When AlPbAgTe₃ (Cm, no. 8) (on the lattice of AgCdAlTe3) is calculated with HSE, the theoretical band gap is 1.1 eV.

When PdMoHf₂ (Fm-3m, no. 225) is calculated with OFR2, the density of states within about 0.2 eV of the Fermi level is 0.393 states/eV per atom and the mean Fermi velocity is 4.370 10⁵ m/s.

We ran GGA-PBEsol on Au₄RhSc (C2/m, no. 12) (remark: without LO-TO splitting) and found that its top optical phonon is 224 cm⁻¹.

When Ir₂BaBP (I4mm, no. 107) is calculated with OFR2, the density of states within about 0.2 eV of the Fermi level is 0.243 states/eV per atom.

When ZnNa₂O₂ (Ibam, no. 72) is calculated with r²SCAN, the density is 3.644 g/cm³, the mean distance to the nearest neighbour is 2.100 Å, the lattice constant a is 5.570 Å, the lattice constant b is 8.873 Å, the lattice constant c is 5.286 Å and the mean distance from the Na site to its 10 nearest neighbours is 2.724 Å.

When ZrSe5 (Cmcm) is calculated with optPBE-vdW, the shear modulus (Hill average) is 11.69 GPa, the Young's modulus (Hill average) is 30.38 GPa and the Poisson's ratio (Hill average) is 0.300.

When GaCdCuS₃ (Cm, no. 8) (-3% biaxial strain in the (001) plane) is calculated with r²SCAN, the energy relative to the unstrained cell is 11.62 meV/atom and the mean in-plane stress, positive in tension is -3.042 GPa.

We ran RPA@r2SCAN on LiCaScF6 (P3) (remark: doubtful: it includes the strain energy of another functional's geometry) and found that its energy of formation is -3.9 eV per atom.

When MgHg2Se3 (P63mc) is calculated with HSE, the theoretical band gap is 0.7 eV.

We ran r2SCAN+D4 on KCsH₂I₄ (I422, no. 97) and found that its energy of formation is -1.0 eV per atom.

We ran GGA-PBEsol on WNbTa₄ (C2/m, no. 12) (+1.6% biaxial strain in the (010) plane, other dimensions held) (remark: without LO-TO splitting) and found that its top optical phonon is 197 cm⁻¹.

When Cs₅F₄Cl (C2/m, no. 12) is calculated with PET-MAD-S 1.6 (machine-learned potential), the shear modulus (Hill average) is 9.13 GPa, the Young's modulus (Hill average) is 23.71 GPa, the Poisson's ratio (Hill average) is 0.298, the longitudinal speed of sound in a polycrystal is 2.713 km/s, the transverse speed of sound in a polycrystal is 1.456 km/s and the elastic Debye temperature is 155.9 K.

When MnCoGa (I4mm) is calculated with r²SCAN, the elastic constant C12 is 135.0 GPa, the elastic constant C13 is 128.3 GPa, the elastic constant C33 is 199.2 GPa, the elastic constant C44 is 107.2 GPa, the largest spin moment on one atom is 3.623 μB and the Poisson's ratio (Hill average) is 0.299.

When In₄N₃P (P-43m, no. 215) is calculated with AM05, the volume is 18 Å³ per atom.

When Sr₆SSe₃Te₂ (C2/m, no. 12) is calculated with DSH, the theoretical band gap is 3.3 eV.

When AuAgTa₂Zr₂ (P4mm, no. 99) is calculated with HSEsol, the density of states within about 0.4 eV of the Fermi level is 0.671 states/eV per atom.

When Pt2GaSi (P4/mmm) is calculated with LDA (remark: doubtful: it includes the strain energy of another functional's geometry), the energy of formation is -0.4 eV per atom.

We ran r²SCAN on InZn₂Pt (I-4m2, no. 119) and found that its energy of formation is -0.3 eV per atom.

When NbWMoC3 (Amm2) is calculated with LDA (remark: doubtful: it includes the strain energy of another functional's geometry), the energy of formation is -0.2 eV per atom.

We ran GGA-PBEsol on CdYAsSe (R3m) and found that its bulk modulus is 48 GPa.

We ran PET-OMAD-S (machine-learned potential) on Cd₆S₅Se (C2/m, no. 12) and found that its energy of formation is -0.5 eV per atom.

When Pb₄O₂F₂IBr (Cmm2, no. 35) is calculated with MS1, the volume is 24 Å³ per atom.

We ran GGA-PBEsol on ordered Cd₀.₆Zn₀.₄Te (I-4m2, no. 119) and found that its volume is 32 Å³ per atom.

We ran SevenNet-0 (machine-learned potential) on Ti3W2V (P4/mmm) (remark: not the ground state) and found that its elastic constant C44 is 19.78 GPa, its Poisson's ratio (Hill average) is 0.422, its longitudinal speed of sound in a polycrystal is 4.618 km/s, its transverse speed of sound in a polycrystal is 1.693 km/s and its elastic Debye temperature is 228.8 K.